Calculated properties

[r²SCAN+U] RuCoLiF6 (P-31c, #163): shortest Li–F distance = 1.99 Å, shortest Ru–F distance = 2.01 Å, shortest Co–F distance = 2.03 Å
[DFT (r2SCAN)] ordered IrGa0.5Al0.5 (P4/mmm, #123): shortest Ir–Al distance = 2.60 Å, shortest Ir–Ga distance = 2.61 Å
[DFT (r2SCAN)] Cu2TbGe2 (I4/mmm, #139): shortest Cu–Ge distance = 2.42 Å, shortest Tb–Ge distance = 3.11 Å
[r²SCAN+rVV10] SrLi2Br4 (C2/m, #12): shortest Li–Br distance = 2.47 Å, shortest Sr–Br distance = 3.02 Å
[r²SCAN+rVV10] MgCa3N2 (C2/m, #12): shortest Mg–N distance = 2.14 Å, shortest Ca–N distance = 2.35 Å
[r²SCAN+rVV10] In5LiSe8 (P-42m, #111): shortest Li–Se distance = 2.54 Å, shortest In–Se distance = 2.55 Å
[r²SCAN+U] quadruple perovskite Mn7PrO12 (C2/m, #12): shortest Mn–O distance = 1.94 Å, shortest Pr–O distance = 2.63 Å
[r²SCAN+rVV10] Ag4Te3 (Fd-3m): shortest Ag–Te distance = 2.68 Å
[r²SCAN+rVV10] Be2(BO3)(OH)·H2O (Cc, #9): shortest H–O distance = 0.97 Å, shortest B–O distance = 1.37 Å, shortest Be–O distance = 1.60 Å
[DFT (r2SCAN)] Mg2Ni3Sn (R-3m): shortest Ni–Sn distance = 2.49 Å, closest Mg–Mg contact distance = 2.89 Å
[DFT (r2SCAN)] Cu2Ni7Ca3 (R-3m, #166): shortest Ni–Cu distance = 2.45 Å, closest Ni–Ni contact distance = 2.48 Å, shortest Ca–Ni distance = 2.86 Å, shortest Ca–Cu distance = 2.87 Å
[r²SCAN+rVV10] ZrAgCsS3 (P21/m, #11): shortest Ag–S distance = 2.49 Å, shortest Zr–S distance = 2.52 Å, shortest Cs–S distance = 3.44 Å
[DFT (r2SCAN)] AlAgMgBa (R3m, #160): shortest Mg–Ag distance = 2.76 Å, shortest Mg–Al distance = 2.82 Å, shortest Ba–Ag distance = 3.32 Å
[r²SCAN+rVV10] Ag2Sn3Se4 (C2/m): shortest Ag–Se distance = 2.70 Å, shortest Sn–Se distance = 2.80 Å
[DFT (r2SCAN)] GaZnAg2Ba (Imm2, #44): shortest Ag–Zn distance = 2.63 Å, shortest Zn–Ga distance = 2.65 Å, shortest Ba–Ag distance = 3.52 Å
[r²SCAN+rVV10] Cu2KCs2Cl6 (C2/m, #12): shortest Cu–Cl distance = 2.18 Å, shortest K–Cl distance = 3.02 Å, shortest Cs–Cl distance = 3.45 Å
[r²SCAN+rVV10] AuHgAg2Cl6 (P1, #1): shortest Hg–Cl distance = 2.38 Å, shortest Au–Cl distance = 2.42 Å, shortest Ag–Cl distance = 2.58 Å
[r²SCAN+U+rVV10] GdMnCl6 (C2): shortest Mn–Cl distance = 2.29 Å, shortest Gd–Cl distance = 2.63 Å
[r²SCAN+rVV10] C17H18ClNO (P-1, #2): shortest C–H distance = 1.08 Å, shortest C–O distance = 1.23 Å, shortest C–N distance = 1.36 Å, closest C–C contact distance = 1.37 Å, shortest C–Cl distance = 1.74 Å
[DFT (r2SCAN)] Y3Zn2Ge4 (C2/m): shortest Zn–Ge distance = 2.45 Å, shortest Y–Ge distance = 2.93 Å
[DFT (r2SCAN)] W4VSi10 (I4/mmm, #139): closest Si–Si contact distance = 2.47 Å, shortest V–Si distance = 2.54 Å, shortest W–Si distance = 2.59 Å
[DFT (r2SCAN)] CuHo2BaO5 (Pnma, #62): shortest Cu–O distance = 1.97 Å, shortest Ho–O distance = 2.26 Å, shortest Ba–O distance = 2.60 Å
[DFT (r2SCAN)] Zn3NiSc (Pm-3m, #221): shortest Ni–Zn distance = 2.52 Å, closest Zn–Zn contact distance = 2.59 Å, shortest Sc–Zn distance = 2.78 Å
[r²SCAN+rVV10] Tl2PdCl6 (Fm-3m): shortest Pd–Cl distance = 2.32 Å, shortest Tl–Cl distance = 3.42 Å